Computed values

formula, space group, system, functional, remark, result
Nb₃B₃C, Cmcm, dilute Al solute, r2SCAN, it replaces Nb; with a chemical potential of -1.38 eV for the replaced atom, heat of solution from its element 0.94 eV
NH₄Y(C₂O₄)(SO₄)·H₂O, P2₁/c, self-trapped hole, r2SCAN+rVV10, -, trapping energy 1.18 eV; level above valence band 3.27 eV; distortion energy 2.09 eV; hopping barrier 1.18 eV
Zr₁₃S₂₄, P-1, "(001)-oriented surface, top layer S (out of 4 S), then half a plane of Zr, 3 S (out of 4 S), 2 Zr, 4 S, 2 Zr, 4 S and 3 Zr", r2SCAN, -, surface energy 0.60 J/m²
Co2Al5, P63/mmc, "neutral Al vacancy, site 12k at 0.19 0.39 0.06, Al-rich", r2SCAN, ends as Co on Al's site beside a vacancy of Co, formation energy 1.79 eV
Sr3P4, Fdd2, "Ge on P's site, site 16b at 0.08 0.5 1.0, in the growth that favours it most", r2SCAN+rVV10 with HSE06 band edges, -, formation energy with Fermi level in mid gap 0.99 eV
SbAsTe₃, C2/m, "(001)-oriented surface, top layer As, then Te", r2SCAN+rVV10, -, surface energy 0.27 J/m²
Hf₆FeGa₂, P-62m, "(10-10)-oriented surface, top layer Hf, then Ga", r2SCAN, -, work function 3.91 eV
CuAu-I ordered In₀.₅Ga₀.₅As, -, "vacancy–sulfur complex (V_In–S_As), modeled as an ordered alloy", HSE06, -, transition level above valence band (0/-1) 0.15 eV; transition level below conduction band (0/-1) 0.48 eV; transition level above valence band (-1/-2) 0.48 eV; transition level below conduction band (-1/-2) 0.15 eV
Ag₂HgGeTe₃S, Cm, "vacancy on the sulfur sublattice, in the growth limit that most favours this defect", r2SCAN+rVV10 with HSE06 band edges, further charges may be stable, formation energy with Fermi level at valence band top (charge 0) 1.13 eV
BaZrSi₂O₇, P2₁/c, "(100)-oriented surface, top layer O, then O and Si, from the bulk band edges", HSE06, -, electron affinity 1.40 eV
BaSn₂O₂(OH)₂, P2₁/m, "(100)-oriented surface, top layer O, then H, from the bulk band edges", r2SCAN+rVV10, -, electron affinity 3.21 eV
ErCu4Al8, I4/mmm, dilute Pd solute, r2SCAN, it replaces Cu; with a chemical potential of -0.63 eV for the replaced atom, heat of solution from its element -2.21 eV
2H-tungsten disulfide, P6₃/mmc, hydrogen–rhenium complex (Hᵢ–Re_W), HSE06, the donor level of Re_W is probably too deep, binding energy (positive if they attract) (Re_W(+1) + H_i(+1) → Re_W–H_i(+2)) -0.42 eV; binding energy (positive if they attract) (Re_W(0) + H_i(0) → Re_W–H_i(0)) 1.19 eV
FeNb₃S₆, P6₃22, "(0001)-oriented surface, top layer half a plane of Fe, then 3 S", r2SCAN, -, outer atoms move out from slab middle (Fe) -0.39 Å
GaₓFe₁₋ₓP (x = 0.75), F-43m, random alloy, r2SCAN, -, mean sizes of spin moments in atomic spheres (Fe) 3.31 μB
alpha-aluminum oxide, -, oxygen divacancy (V_O–V_O), HSE06, -, net spin moment (charge +4) 0 μB; net spin moment (charge +2) 0 μB; net spin moment (charge +1) 1 μB; net spin moment (charge 0) 0 μB; net spin moment (charge -1) 1 μB; net spin moment (charge -2) 0 μB
CuAl₂Si₂O₇F₂, Pnma, "neutral vacancy on the oxygen sublattice, Wyckoff position 8d at (0.24, 0.65, 0.47), in the O-rich limit", r2SCAN, -, unrelaxed formation energy 6.08 eV; change of net moment 0.0 μB
ordered Hf₀.₅Zr₀.₅O₂, Pc, "silicon–aluminum complex (Si_Hf–Al_Zr), modeled as an ordered alloy", HSE06, the host may rearrange around Al_Zr–Si_Hf(+1), binding energy (positive if they attract) (Al_Zr(0) + Si_Hf(+1) → Al_Zr–Si_Hf(+1)) 0.52 eV
trigonal V₆C₅, -, dilute carbon-site oxygen, r2SCAN, -, heat of solution at saturation 1.02 eV; change of volume -0.3 Å³ per solute atom
Ge3As2Se6, R-3m, "(01-18) surface, ending in Se over As, from the bulk band edges", r2SCAN+rVV10, -, electron affinity 4.23 eV
barium carbonate (BaCO₃), Pmmn, vacancy on the barium sublattice, HSE06, -, transition level above valence band (0/-2) 1.03 eV; transition level below conduction band (0/-2) 5.45 eV
ordered TiGe₀.₁₂₅Si₀.₈₇₅, P-1, "neutral vacancy on the titanium sublattice, Wyckoff position 2i (0.09, 0.41, 0.13), Ti-rich limit", r2SCAN, -, formation energy 3.02 eV
Cu(C₄H₄N₂)(SCN), P2₁, "vacancy on the nitrogen sublattice, position 2a, x/a = 0.13, y/b = 0.93, z/c = 0.42", HSE06, -, transition level above valence band (0/-1) 0.68 eV; transition level below conduction band (0/-1) 1.82 eV
A15 niobium-germanium, Pm-3n, dilute Ga solute, r2SCAN, it replaces Ge; with a chemical potential of -1.53 eV for the replaced atom, heat of solution from its element -1.09 eV